Computed values

## SrAsH (P21/m)
LDA results
hole effective mass mh* harmonically averaged over directions: 0.230 m_e